- triclinic As3 Cu1 Ge1 Pb1 (P1, No. 1): BEEF-vdW (remark: doubtful: it includes the strain energy of another functional's geometry) ΔH_mix relative to CuGe2As3 (Cc) and CuPb2As3 (Cc) 7.064 meV/atom